Simulation summary

With PET-OMat-S (machine-learned potential), we obtain for AgAlTe$_2$ (P$\bar{4}$m2, no. 115) a C44 of 21.08 GPa, a Poisson's ratio (Hill) of 0.336, an aggregate compressional wave velocity V$_P$ of 3.518 km s⁻¹, a polycrystalline shear wave velocity of 1.750 km s⁻¹ and a Debye temperature from elastic constants of 185.2 K.
Calculations on C$_2$CdNiO$_6$ (R$\bar{3}$, no. 148) with SevenNet-0 (machine-learned potential) yield a C44 of 29.99 GPa, a Poisson's ratio (Hill) of 0.342, an aggregate compressional wave velocity V$_P$ of 5.679 km s⁻¹, a polycrystalline shear wave velocity of 2.785 km s⁻¹ and a Debye temperature from elastic constants of 424.3 K.
Calculations on AlIn$_5$P$_4$Sb$_2$ (P3m1, no. 156) with GAM yield a C44 of 24.31 GPa, a Poisson's ratio (Hill) of 0.258, a H$_V$ (empirical estimate) of 4.086 GPa, an aggregate compressional wave velocity V$_P$ of 4.229 km s⁻¹, a polycrystalline shear wave velocity of 2.417 km s⁻¹ and a Debye temperature from elastic constants of 260.4 K.
With PET-MAD-S 1.6+D3(BJ) (machine-learned potential), we obtain for As$_6$Ga$_7$Sb (I$\bar{4}$m2, no. 119) a C44 of 51.34 GPa, a Poisson's ratio (Hill) of 0.240, a H$_V$ (empirical estimate) of 5.978 GPa, an aggregate compressional wave velocity V$_P$ of 4.631 km s⁻¹, a polycrystalline shear wave velocity of 2.707 km s⁻¹ and a Debye temperature from elastic constants of 313.1 K.
With PET-OMAD-S (machine-learned potential), we obtain for Si$_5$Sn (I$\bar{4}$m2, no. 119) a C44 of 45.67 GPa, a Poisson's ratio (Hill) of 0.288, a H$_V$ (empirical estimate) of 5.710 GPa, an aggregate compressional wave velocity V$_P$ of 6.253 km s⁻¹, a polycrystalline shear wave velocity of 3.414 km s⁻¹ and a Debye temperature from elastic constants of 403.9 K.
With PET-OMAD-S (machine-learned potential), we obtain for Cd$_3$S$_4$Sn (P4/mmm, no. 123) a C44 of 25.00 GPa, a Poisson's ratio (Hill) of 0.309, an aggregate compressional wave velocity V$_P$ of 4.393 km s⁻¹, a polycrystalline shear wave velocity of 2.308 km s⁻¹ and a Debye temperature from elastic constants of 280.4 K.
With PET-OMat-S (machine-learned potential), we obtain for AuGaZn (P$\bar{6}$2m, no. 189) a C44 of 2.83 GPa, a Poisson's ratio (Hill) of 0.457, an aggregate compressional wave velocity V$_P$ of 2.650 km s⁻¹, a polycrystalline shear wave velocity of 0.744 km s⁻¹ and a Debye temperature from elastic constants of 97.61 K.
With r²SCAN, we obtain for Co$_5$Nb (P$\bar{6}$2m, no. 189) (remark: doubtful) a C44 of 70.55 GPa, a Poisson's ratio (Hill) of 0.345, an aggregate compressional wave velocity V$_P$ of 5.685 km s⁻¹, a polycrystalline shear wave velocity of 2.765 km s⁻¹ and a Debye temperature from elastic constants of 407.7 K.
Calculations on As$_2$HfLa (R$\bar{3}$m, no. 166) with MACE-MPA-0 (machine-learned potential) yield a C44 of 76.67 GPa, a Poisson's ratio (Hill) of 0.242, an aggregate compressional wave velocity V$_P$ of 4.497 km s⁻¹, a polycrystalline shear wave velocity of 2.625 km s⁻¹ and a Debye temperature from elastic constants of 300.8 K.
Calculations on Br$_6$CaRbSb (P312, no. 149) with MACE-MPA-0+D3(BJ) (machine-learned potential) yield a C44 of 5.47 GPa, a Poisson's ratio (Hill) of 0.328, an aggregate compressional wave velocity V$_P$ of 2.272 km s⁻¹, a polycrystalline shear wave velocity of 1.148 km s⁻¹ and a Debye temperature from elastic constants of 113.9 K.
With PET-OMat-S (machine-learned potential), we obtain for As$_3$Ga$_4$In$_2$P$_3$ (P3m1, no. 156) a C44 of 31.71 GPa, a Poisson's ratio (Hill) of 0.257, a H$_V$ (empirical estimate) of 5.309 GPa, an aggregate compressional wave velocity V$_P$ of 4.770 km s⁻¹, a polycrystalline shear wave velocity of 2.727 km s⁻¹ and a Debye temperature from elastic constants of 312.0 K.
Calculations on In3GaSe4 (R3m) with rVV10 yield a C44 of 9.45 GPa and a Poisson's ratio (Hill) of 0.284.
Calculations on CoRh$_7$ (Fm$\bar{3}$m, no. 225) with PBEsol (remark: not the ground state) yield a C44 of 200.0 GPa, a maximum atom-resolved spin moment of 1.892 Bohr magnetons, a Poisson's ratio (Hill) of 0.260, an aggregate compressional wave velocity V$_P$ of 6.318 km s⁻¹, a polycrystalline shear wave velocity of 3.600 km s⁻¹ and a Debye temperature from elastic constants of 503.7 K.
Calculations on NSc$_2$Sn$_2$Y$_2$ (I4/mmm, no. 139) with PET-OMat-S (machine-learned potential) yield a C44 of 34.36 GPa, a Poisson's ratio (Hill) of 0.242, an aggregate compressional wave velocity V$_P$ of 5.059 km s⁻¹, a polycrystalline shear wave velocity of 2.953 km s⁻¹ and a Debye temperature from elastic constants of 345.8 K.
With PET-OMat-S (machine-learned potential), we obtain for S$_2$SnSr (R$\bar{3}$m, no. 166) a C44 of 39.68 GPa, a Poisson's ratio (Hill) of 0.260, an aggregate compressional wave velocity V$_P$ of 4.608 km s⁻¹, a polycrystalline shear wave velocity of 2.624 km s⁻¹ and a Debye temperature from elastic constants of 289.9 K.
With PET-OMat-S (machine-learned potential), we obtain for Al$_3$CaIr (I4mm, no. 107) a C44 of 29.46 GPa, a Poisson's ratio (Hill) of 0.350, an aggregate compressional wave velocity V$_P$ of 4.639 km s⁻¹, a polycrystalline shear wave velocity of 2.229 km s⁻¹ and a Debye temperature from elastic constants of 275.5 K.
Calculations on Bi$_2$Ga$_3$P (P3m1, no. 156) with PET-OMAD-S (machine-learned potential) yield a C44 of 19.25 GPa, a Poisson's ratio (Hill) of 0.313, an aggregate compressional wave velocity V$_P$ of 3.354 km s⁻¹, a polycrystalline shear wave velocity of 1.750 km s⁻¹ and a Debye temperature from elastic constants of 193.2 K.
Calculations on Ge$_2$In$_2$La (P$\bar{3}$m1, no. 164) with MACE-MPA-0 (machine-learned potential) yield a C44 of 15.85 GPa, a Poisson's ratio (Hill) of 0.346, an aggregate compressional wave velocity V$_P$ of 3.516 km s⁻¹, a polycrystalline shear wave velocity of 1.708 km s⁻¹ and a Debye temperature from elastic constants of 192.6 K.
Calculations on GeSSeSn (R$\bar{3}$m, no. 166) with PBEsol yield a C44 of 60.56 GPa, a Poisson's ratio (Hill) of 0.242, an aggregate compressional wave velocity V$_P$ of 4.556 km s⁻¹, a polycrystalline shear wave velocity of 2.658 km s⁻¹ and a Debye temperature from elastic constants of 310.8 K.
Calculations on Pd$_2$Sc$_3$SiZn$_3$ (P$\bar{6}$2m, no. 189) with PET-OMAD-S (machine-learned potential) yield a C44 of 58.05 GPa, a Poisson's ratio (Hill) of 0.343, an aggregate compressional wave velocity V$_P$ of 4.822 km s⁻¹, a polycrystalline shear wave velocity of 2.356 km s⁻¹ and a Debye temperature from elastic constants of 308.9 K.
Calculations on S$_2$Se$_2$TeZn$_5$ (R3m, no. 160) with PET-OMat-S+D3(BJ) (machine-learned potential) yield a C44 of 22.86 GPa, a Poisson's ratio (Hill) of 0.308, an aggregate compressional wave velocity V$_P$ of 4.436 km s⁻¹, a polycrystalline shear wave velocity of 2.336 km s⁻¹ and a Debye temperature from elastic constants of 275.9 K.
With MACE-MPA-0 (machine-learned potential), we obtain for IrLaPdTi$_2$ (I4mm, no. 107) a C44 of 12.36 GPa, a Poisson's ratio (Hill) of 0.426, an aggregate compressional wave velocity V$_P$ of 3.830 km s⁻¹, a polycrystalline shear wave velocity of 1.379 km s⁻¹ and a Debye temperature from elastic constants of 169.7 K.
Calculations on CTiV (I4$_1$md, no. 109) with SevenNet-l3i5 (machine-learned potential) (remark: doubtful: it relaxed to a cell whose proportions differ from the given one's by over 8%) yield a C44 of 83.38 GPa, a Poisson's ratio (Hill) of 0.340, an aggregate compressional wave velocity V$_P$ of 7.293 km s⁻¹, a polycrystalline shear wave velocity of 3.593 km s⁻¹ and a Debye temperature from elastic constants of 521.8 K.
Calculations on CdHg$_3$S$_5$Zn (R3m, no. 160) with PET-OMat-S (machine-learned potential) yield a C44 of 16.29 GPa, a Poisson's ratio (Hill) of 0.347, an aggregate compressional wave velocity V$_P$ of 3.534 km s⁻¹, a polycrystalline shear wave velocity of 1.711 km s⁻¹ and a Debye temperature from elastic constants of 194.7 K.